Computed values

| Crystal | Case | Method | Remark | B<sub>VRH</sub> [GPa] | Hill-averaged shear modulus [GPa] |
|---|---|---|---|---|---|
| orthorhombic Pca2_1 Hf<sub>0.5</sub>Zr<sub>0.5</sub>O<sub>2</sub> with Gd and Ti on 6.25% and 3.12% of the cation sites and compensating V_O on 1.56% of the O sites | zero pressure, one Zr<sub>15</sub>Hf<sub>14</sub>Gd<sub>2</sub>TiO<sub>63</sub> SQS | r2SCAN | not checked against measurements; uncertain, as one strain is very soft | 197 | 97 |
| tetragonal (P42/nmc) HfO2 with Al on 3.12% of the cation sites and H on 1.56% of the anion sites | stress-free, one quasi-random Hf31AlO63H cell | r²SCAN+rVV10 | not checked against measurements; the tetragonal cell is distorted, and is tetragonal only on average | 203 | 70 |
| polar orthorhombic (Pca21) HfO2 with Sr on 3.12% of the cation sites and Mo on 3.12% of the cation sites | stress-free, one quasi-random Hf30SrMoO64 cell | r²SCAN+rVV10 | not checked against measurements | 207 | 111 |
| monoclinic HfO<sub>2</sub>, space group P21/c, with Ca on 6.25% and Ta on 12.5% of cation sites | zero pressure, one Hf<sub>26</sub>Ta<sub>4</sub>Ca<sub>2</sub>O<sub>64</sub> SQS | r²SCAN+rVV10 | not checked against measurements | 184 | 101 |
| polar orthorhombic (Pca21) Hf0.75Zr0.25O2 with Ge on 3.12% of the cation sites | stress-free, one quasi-random Hf23Zr8GeO64 cell | r2SCAN | not checked against measurements | 203 | 107 |
| Pca2₁ HfO<sub>2</sub> with Al on 6.25% and Mo on 3.12% of the cation sites | zero pressure, one Hf<sub>29</sub>Al<sub>2</sub>MoO<sub>64</sub> SQS | LDA | not checked against measurements; uncertain, as one strain is very soft | 218 | 111 |
| HfO<sub>2</sub>:(La,H) in the polar Pca2₁ phase, 6.25% cation-site La and 3.12% anion-site H | zero pressure, one Hf<sub>30</sub>La<sub>2</sub>O<sub>62</sub>H<sub>2</sub> SQS | r²SCAN+rVV10 | not checked against measurements | 212 | 111 |